## N2O adsorbed on a free sheet of graphene, coverage 0.77 per nm², intact
r2SCAN+rVV10 results
shortest nonbonded distance from N of the adsorbed species to C of the substrate surface: 3.23 Å
largest change in N-O bond length on adsorption: 0.001 Å
largest N-N bond length change, adsorbed minus free molecule: 0.000 Å